Compound & Symmetry & System & Functional & Remark & Result \\
\hline
Be$_{3}$ZnSeTe$_{3}$ & Pm & (100) biaxial strain, ε = +2% & GFN1-xTB (tight binding) & without LO-TO splitting & highest-frequency Γ mode without LO–TO splitting 644 1/cm \\
Te$_{2}$Se & P6$_{3}$mc & under uniaxial strain of +3% in the [1$\bar{1}$00] direction, other dimensions fixed & LDA & - & calculated band gap 0.24 eV \\